r²SCAN predicts that ZrNb₅ [Cmmm, orthorhombic] (at 7.5 GPa) (remark: without LO-TO splitting) has a highest Γ-point phonon frequency of 221 1/cm.